{"formula": "N adatom on Rh(110)", "xc": "transition-state theory on RPBE with PBEsol's prefactor", "remark": "the same calculation in r2SCAN+rVV10 missed its lab check on barriers", "per-path rate constant for hopping in the lowest-barrier direction at 25 °C [s⁻¹]": 25, "per-path rate constant for hopping in the lowest-barrier direction at 100 °C [s⁻¹]": 5700, "per-path rate constant for hopping in the lowest-barrier direction at 250 °C [s⁻¹]": 2.7e+06, "per-path rate constant for hopping in the lowest-barrier direction at 400 °C [s⁻¹]": 8.5e+07}
{"formula": "isolated Ti adatom on strained Au(111) (in-plane ε_xx = ε_yy = −3%)", "xc": "transition-state theory on PBEsol with r2SCAN+rVV10's prefactor", "remark": "not checked against measurements; the adatom is metastable, as it's lower once it enters or rearranges the surface; only a scale, as the barrier is under 3 kT", "per-path rate constant for hopping in the lowest-barrier direction at 25 °C [s⁻¹]": 1.1e+12, "per-path rate constant for hopping in the lowest-barrier direction at 100 °C [s⁻¹]": 1.3e+12, "per-path rate constant for hopping in the lowest-barrier direction at 250 °C [s⁻¹]": 1.6e+12, "per-path rate constant for hopping in the lowest-barrier direction at 400 °C [s⁻¹]": 1.8e+12}
{"formula": "single Al adatom on 1L h-BN", "xc": "transition-state theory on rev-vdW-DF2 with r2SCAN+rVV10's prefactor", "remark": "the same calculation in r2SCAN+rVV10 missed its lab check on barriers; only a scale, as the barrier is under 3 kT", "per-path rate constant for hopping in the lowest-barrier direction at 25 °C [s⁻¹]": 3.8e+11, "per-path rate constant for hopping in the lowest-barrier direction at 100 °C [s⁻¹]": 4.8e+11, "per-path rate constant for hopping in the lowest-barrier direction at 250 °C [s⁻¹]": 6.3e+11, "per-path rate constant for hopping in the lowest-barrier direction at 400 °C [s⁻¹]": 7.4e+11}
{"formula": "Co monomer on Cu(111) with a quarter of the first-layer atoms replaced by Ru", "xc": "transition-state theory on RPBE with PBEsol's prefactor", "remark": "not checked against measurements; the slab's magnetism may be an artefact; the added element's arrangement is assumed", "per-path rate constant for hopping in the lowest-barrier direction at 25 °C [s⁻¹]": 24, "per-path rate constant for hopping in the lowest-barrier direction at 100 °C [s⁻¹]": 4000, "per-path rate constant for hopping in the lowest-barrier direction at 250 °C [s⁻¹]": 1.3e+06, "per-path rate constant for hopping in the lowest-barrier direction at 400 °C [s⁻¹]": 3.3e+07}
{"formula": "Fe adatom on W(100)", "xc": "transition-state theory on RPBE with r2SCAN+rVV10's prefactor", "remark": "the same calculation in r2SCAN+rVV10 missed its lab check on barriers", "per-path rate constant for hopping in the lowest-barrier direction at 25 °C [s⁻¹]": 2.5e-06, "per-path rate constant for hopping in the lowest-barrier direction at 100 °C [s⁻¹]": 0.012, "per-path rate constant for hopping in the lowest-barrier direction at 250 °C [s⁻¹]": 180, "per-path rate constant for hopping in the lowest-barrier direction at 400 °C [s⁻¹]": 38000}
{"formula": "a single Co adatom on Pt(111) with a quarter monolayer of N", "xc": "transition-state theory on PBEsol", "remark": "not checked against measurements; the added element's arrangement is assumed; the prefactor is assumed, and may be tenfold off", "per-path rate constant for hopping in the lowest-barrier direction at 25 °C [s⁻¹]": 920000, "per-path rate constant for hopping in the lowest-barrier direction at 100 °C [s⁻¹]": 2.7e+07, "per-path rate constant for hopping in the lowest-barrier direction at 250 °C [s⁻¹]": 1.4e+09, "per-path rate constant for hopping in the lowest-barrier direction at 400 °C [s⁻¹]": 1.3e+10}
{"formula": "isolated Cr adatom on single-layer MoSe2", "xc": "transition-state theory on r2SCAN+rVV10", "remark": "this method missed its lab check on barriers", "per-path rate constant for hopping in the lowest-barrier direction at 25 °C [s⁻¹]": 7.3e+08, "per-path rate constant for hopping in the lowest-barrier direction at 100 °C [s⁻¹]": 4.1e+09, "per-path rate constant for hopping in the lowest-barrier direction at 250 °C [s⁻¹]": 3e+10, "per-path rate constant for hopping in the lowest-barrier direction at 400 °C [s⁻¹]": 8.9e+10}
{"formula": "lone Ga adatom on bare anatase TiO2(101)", "xc": "transition-state theory on PBEsol with r2SCAN+rVV10's prefactor", "remark": "the same calculation in r2SCAN+rVV10 missed its lab check on barriers", "per-path rate constant for hopping in the lowest-barrier direction at 25 °C [s⁻¹]": 550000, "per-path rate constant for hopping in the lowest-barrier direction at 100 °C [s⁻¹]": 1.3e+07, "per-path rate constant for hopping in the lowest-barrier direction at 250 °C [s⁻¹]": 4.5e+08, "per-path rate constant for hopping in the lowest-barrier direction at 400 °C [s⁻¹]": 3.2e+09}
{"formula": "Co monomer on Ru(0001) with a quarter of the first-layer atoms replaced by Ag", "xc": "transition-state theory on PBEsol", "remark": "not checked against measurements; the added element's arrangement is assumed", "per-path rate constant for hopping in the lowest-barrier direction at 25 °C [s⁻¹]": 1.2e-08, "per-path rate constant for hopping in the lowest-barrier direction at 100 °C [s⁻¹]": 0.00016, "per-path rate constant for hopping in the lowest-barrier direction at 250 °C [s⁻¹]": 8.5, "per-path rate constant for hopping in the lowest-barrier direction at 400 °C [s⁻¹]": 3500}
{"formula": "a single S adatom on monolayer 1T-SnS2", "xc": "transition-state theory on PBEsol", "remark": "the same calculation in r2SCAN+rVV10 missed its lab check on barriers; the prefactor is assumed, and may be tenfold off", "per-path rate constant for hopping in the lowest-barrier direction at 25 °C [s⁻¹]": 16, "per-path rate constant for hopping in the lowest-barrier direction at 100 °C [s⁻¹]": 4400, "per-path rate constant for hopping in the lowest-barrier direction at 250 °C [s⁻¹]": 2.7e+06, "per-path rate constant for hopping in the lowest-barrier direction at 400 °C [s⁻¹]": 1e+08}
{"formula": "isolated Mn adatom on strained Ni(111) (in-plane ε_xx = ε_yy = −1.5%)", "xc": "transition-state theory on r2SCAN+rVV10 with RPBE's prefactor", "remark": "not checked against measurements; only a scale, as the barrier is under 3 kT", "per-path rate constant for hopping in the lowest-barrier direction at 25 °C [s⁻¹]": 1.3e+11, "per-path rate constant for hopping in the lowest-barrier direction at 100 °C [s⁻¹]": 2.1e+11, "per-path rate constant for hopping in the lowest-barrier direction at 250 °C [s⁻¹]": 3.9e+11, "per-path rate constant for hopping in the lowest-barrier direction at 400 °C [s⁻¹]": 5.4e+11}
{"formula": "isolated palladium adatom on a two-layer pseudomorphic palladium film on the (110) surface of molybdenum", "xc": "transition-state theory on PBEsol with r2SCAN+rVV10's prefactor", "remark": "not checked against measurements; the adatom is partly embedded, or the surface buckles under it; probably depends on the cell's size; the added element's arrangement is assumed", "per-path rate constant for hopping in the lowest-barrier direction at 25 °C [s⁻¹]": 3700, "per-path rate constant for hopping in the lowest-barrier direction at 100 °C [s⁻¹]": 220000, "per-path rate constant for hopping in the lowest-barrier direction at 250 °C [s⁻¹]": 2.4e+07, "per-path rate constant for hopping in the lowest-barrier direction at 400 °C [s⁻¹]": 3.3e+08}
{"formula": "a single Nb adatom on bare Si(100), with buckled dimers (p(2×2))", "xc": "transition-state theory on HSE06//r2SCAN+rVV10 with r2SCAN+rVV10's prefactor", "remark": "the same calculation in r2SCAN+rVV10 missed its lab check on barriers; assumes that the spin changes freely along the path", "per-path rate constant for hopping in the lowest-barrier direction at 25 °C [s⁻¹]": 3.6e-14, "per-path rate constant for hopping in the lowest-barrier direction at 100 °C [s⁻¹]": 7e-09, "per-path rate constant for hopping in the lowest-barrier direction at 250 °C [s⁻¹]": 0.0077, "per-path rate constant for hopping in the lowest-barrier direction at 400 °C [s⁻¹]": 17}
{"formula": "V adatom on Ti(0001)", "xc": "transition-state theory on r2SCAN+rVV10 with PBEsol's prefactor", "remark": "this method missed its lab check on barriers; only a scale, as the barrier is under 3 kT", "per-path rate constant for hopping in the lowest-barrier direction at 25 °C [s⁻¹]": 6.3e+11, "per-path rate constant for hopping in the lowest-barrier direction at 100 °C [s⁻¹]": 8e+11, "per-path rate constant for hopping in the lowest-barrier direction at 250 °C [s⁻¹]": 1.1e+12, "per-path rate constant for hopping in the lowest-barrier direction at 400 °C [s⁻¹]": 1.2e+12}
{"formula": "isolated Mn atom on a MoS2 monolayer under 1.5% in-plane biaxial tensile strain", "xc": "transition-state theory on HSE06//r2SCAN+rVV10 with r2SCAN+rVV10's prefactor", "remark": "the same calculation in r2SCAN+rVV10 missed its lab check on barriers; the program warned about an electronic state; may depend on the cell and k-mesh; assumes that the spin changes freely along the path; functionals disagree on its spin", "per-path rate constant for hopping in the lowest-barrier direction at 25 °C [s⁻¹]": 2.6e+08, "per-path rate constant for hopping in the lowest-barrier direction at 100 °C [s⁻¹]": 1.7e+09, "per-path rate constant for hopping in the lowest-barrier direction at 250 °C [s⁻¹]": 1.4e+10, "per-path rate constant for hopping in the lowest-barrier direction at 400 °C [s⁻¹]": 4.7e+10}
{"formula": "single Mg adatom on uncoated InP(110)", "xc": "transition-state theory on HSE06//r2SCAN+rVV10 with r2SCAN+rVV10's prefactor", "remark": "the same calculation in r2SCAN+rVV10 missed its lab check on barriers; the adatom is metastable, as it's lower once it enters or rearranges the surface; the prefactor is assumed, and may be tenfold off", "per-path rate constant for hopping in the lowest-barrier direction at 25 °C [s⁻¹]": 0.50, "per-path rate constant for hopping in the lowest-barrier direction at 100 °C [s⁻¹]": 220, "per-path rate constant for hopping in the lowest-barrier direction at 250 °C [s⁻¹]": 220000, "per-path rate constant for hopping in the lowest-barrier direction at 400 °C [s⁻¹]": 1e+07}
{"formula": "isolated In adatom on a 1T-PtSe2 monolayer", "xc": "transition-state theory on r2SCAN+rVV10", "remark": "this method missed its lab check on barriers; may depend on the cell and k-mesh; only a scale, as the barrier is under 3 kT", "per-path rate constant for hopping in the lowest-barrier direction at 400 °C [s⁻¹]": 9.4e+10}
{"formula": "Nb adatom on Fe(100)", "xc": "transition-state theory on RPBE", "remark": "the same calculation in r2SCAN+rVV10 missed its lab check on barriers; functionals disagree on its spin", "per-path rate constant for hopping in the lowest-barrier direction at 25 °C [s⁻¹]": 2.2e+06, "per-path rate constant for hopping in the lowest-barrier direction at 100 °C [s⁻¹]": 3.4e+07, "per-path rate constant for hopping in the lowest-barrier direction at 250 °C [s⁻¹]": 7.4e+08, "per-path rate constant for hopping in the lowest-barrier direction at 400 °C [s⁻¹]": 4.1e+09}
{"formula": "single Co adatom on one pseudomorphic layer of Pt grown on Ir(111)", "xc": "transition-state theory on r2SCAN+rVV10", "remark": "not checked against measurements; the added element's arrangement is assumed", "per-path rate constant for hopping in the lowest-barrier direction at 25 °C [s⁻¹]": 6.8e+09, "per-path rate constant for hopping in the lowest-barrier direction at 100 °C [s⁻¹]": 1.8e+10}
{"formula": "a single Co adatom on bare TaC(100)", "xc": "transition-state theory on rev-vdW-DF2 with r2SCAN+rVV10's prefactor", "remark": "the same calculation in r2SCAN+rVV10 missed its lab check on barriers; functionals disagree on its spin", "per-path rate constant for hopping in the lowest-barrier direction at 25 °C [s⁻¹]": 2e+10, "per-path rate constant for hopping in the lowest-barrier direction at 100 °C [s⁻¹]": 4.3e+10}
{"formula": "Ga adatom on Zn(0001)", "xc": "transition-state theory on RPBE with r2SCAN+rVV10's prefactor", "remark": "the same calculation in r2SCAN+rVV10 missed its lab check on barriers; only a scale, as the barrier is under 3 kT", "per-path rate constant for hopping in the lowest-barrier direction at 25 °C [s⁻¹]": 5.8e+11, "per-path rate constant for hopping in the lowest-barrier direction at 100 °C [s⁻¹]": 6.8e+11, "per-path rate constant for hopping in the lowest-barrier direction at 250 °C [s⁻¹]": 8.1e+11, "per-path rate constant for hopping in the lowest-barrier direction at 400 °C [s⁻¹]": 8.9e+11}
{"formula": "a single Sb adatom on bare TiN(111), ending in Ti", "xc": "transition-state theory on RPBE with rev-vdW-DF2's prefactor", "remark": "the same calculation in r2SCAN+rVV10 missed its lab check on barriers; the program warned about an electronic state; the slab's magnetism may be an artefact", "per-path rate constant for hopping in the lowest-barrier direction at 25 °C [s⁻¹]": 3.3e+10}
{"formula": "single Al adatom on Al(111) with 25% of the surface-layer atoms replaced by Ti", "xc": "transition-state theory on r2SCAN+rVV10", "remark": "not checked against measurements; the added element's arrangement is assumed; only a scale, as the barrier is under 3 kT", "per-path rate constant for hopping in the lowest-barrier direction at 25 °C [s⁻¹]": 2.1e+11, "per-path rate constant for hopping in the lowest-barrier direction at 100 °C [s⁻¹]": 3.6e+11, "per-path rate constant for hopping in the lowest-barrier direction at 250 °C [s⁻¹]": 6.5e+11, "per-path rate constant for hopping in the lowest-barrier direction at 400 °C [s⁻¹]": 9.1e+11}
{"formula": "isolated In adatom on single-layer WSe2", "xc": "transition-state theory on HSE06//r2SCAN+rVV10 with r2SCAN+rVV10's prefactor", "remark": "the same calculation in r2SCAN+rVV10 missed its lab check on barriers; only a scale, as the barrier is under 3 kT", "per-path rate constant for hopping in the lowest-barrier direction at 25 °C [s⁻¹]": 7.6e+10, "per-path rate constant for hopping in the lowest-barrier direction at 100 °C [s⁻¹]": 1.3e+11, "per-path rate constant for hopping in the lowest-barrier direction at 250 °C [s⁻¹]": 2.3e+11, "per-path rate constant for hopping in the lowest-barrier direction at 400 °C [s⁻¹]": 3.2e+11}